Simulation summary

CaRuO3 (calcium ruthenium trioxide) [P6322, No. 182], Na_Ca defect, 1 in 6; SevenNet-l3i5 (machine-learned potential); substitution energy 3.25 eV
Mg2Cd3ZnS6 [P3m1, No. 156], Ag_Cd defect (site 1 of 3), 1 in 12; N12 (remark: doubtful: it includes the strain energy of another functional's geometry); substitution energy 2.07 eV
MoRu5 [Amm2, No. 38], W_Mo defect, 1 in 6; r²SCAN; density of states within about 0.4 eV of the Fermi level 0.836 states/eV per atom
La2ZnCrO6 [R-3, No. 148]; HSE06 (remark: doubtful: it includes the strain energy of another functional's geometry); energy of formation -2.74 eV per atom